Calculated properties

Compound	Symmetry	System	Functional	Density of states within about 0.4 eV of the Fermi energy [states/eV per atom]
Au2MgSn	P4/mmm, #123	-	HSE	0.286
TaNbMo5P7	P3m1	neutral P interstitial, 42-atom cell	GGA-PBEsol	0.464